| compound | space group | theory | result |
|---|---|---|---|
| N₄Sr₄Zr | P1̄, triclinic | DFT (r2SCAN) | Sr-projected ⟨ωph⟩ 132 cm-1; Zr-projected ⟨ωph⟩ 231 cm-1; N-projected ⟨ωph⟩ 374 cm-1 |
| O₁₂Sc₆Te | R3̄, rhombohedral | DFT (r2SCAN) | Sc-projected ⟨ωph⟩ 279 cm-1; Te-projected ⟨ωph⟩ 265 cm-1; O-projected ⟨ωph⟩ 451 cm-1 |
| BaCo₃O₁₄P₄ | P2₁/c, monoclinic | r2SCAN+U | Ba-projected ⟨ωph⟩ 99 cm-1; Co-projected ⟨ωph⟩ 192 cm-1; P-projected ⟨ωph⟩ 640 cm-1; O-projected ⟨ωph⟩ 520 cm-1 |
| AgCuMgF6 | P-31c | DFT (r2SCAN) | Ag-projected ⟨ωph⟩ 104 cm-1; Cu-projected ⟨ωph⟩ 263 cm-1; Mg-projected ⟨ωph⟩ 334 cm-1; F-projected ⟨ωph⟩ 282 cm-1 |
| Fe₂MgO₅ | Cmcm, orthorhombic | r2SCAN+U | ⟨ωph⟩ 372 cm-1; ΘD from the first moment of the phonon DOS 714 K; max. phononic bandgap width 32 cm-1; zero-point energy 69.2 meV/atom; specific heat at constant volume at 298 K 0.698 kJ/(kg K) |
| Mn₂Se₆V | C2/m, monoclinic | r2SCAN+rVV10 | Mn-projected ⟨ωph⟩ 212 cm-1; V-projected ⟨ωph⟩ 166 cm-1; Se-projected ⟨ωph⟩ 143 cm-1 |
| MoPZr | P6̄2m, hexagonal | DFT (r2SCAN) | Zr-projected ⟨ωph⟩ 181 cm-1; Mo-projected ⟨ωph⟩ 205 cm-1; P-projected ⟨ωph⟩ 327 cm-1 |
| ClN₃Pb | P2₁/m, monoclinic | DFT (r2SCAN) | Pb-projected ⟨ωph⟩ 54 cm-1; N-projected ⟨ωph⟩ 627 cm-1; Cl-projected ⟨ωph⟩ 149 cm-1 |
| YCu2Si2 | I4/mmm | DFT (r2SCAN) | Y-projected ⟨ωph⟩ 148 cm-1; Cu-projected ⟨ωph⟩ 156 cm-1; Si-projected ⟨ωph⟩ 316 cm-1 |
| CuLa₂OP₂ | C2/m, monoclinic | DFT (r2SCAN) | La-projected ⟨ωph⟩ 124 cm-1; Cu-projected ⟨ωph⟩ 144 cm-1; P-projected ⟨ωph⟩ 247 cm-1; O-projected ⟨ωph⟩ 340 cm-1 |
| AgGaTe2 | I-42d | r2SCAN+rVV10 | Ag-projected ⟨ωph⟩ 81 cm-1; Ga-projected ⟨ωph⟩ 161 cm-1; Te-projected ⟨ωph⟩ 113 cm-1 |
| LaPdBi | F-43m | r2SCAN+rVV10 | La-projected ⟨ωph⟩ 115 cm-1; Pd-projected ⟨ωph⟩ 89 cm-1; Bi-projected ⟨ωph⟩ 87 cm-1 |